Computed values

Q: What does MACE-MPA-0 (machine-learned potential) give for CaCoF$_{5}$ (space group C2/m) ((001) plane strained biaxially by -1%)?
A: The energy relative to the unstrained structure is 1.582 meV/atom and the average of the two in-plane principal stresses (tension taken as positive) is -1.685 GPa.